Calculations on Pb₅Se₄Te [R3̄m] with PET-MAD-S 1.6 (machine-learned potential) yield a lowest zone-center optical phonon frequency (negative if imaginary) of 27.43 cm⁻¹. With PBEsol, we obtain for ScInN₂ [C2/m] a lowest zone-center optical phonon frequency (negative if imaginary) of 124.3 cm⁻¹, a ⟨ε∞⟩ of 9.570, a lattice thermal conductivity (κxx + κyy + κzz)/3 at 300 K of 9.518 W/(m K), a lattice thermal conductivity (κxx + κyy + κzz)/3 at 300 K with one isotope per element of 9.523 W/(m K) and a direction-averaged n(0) of 3.094.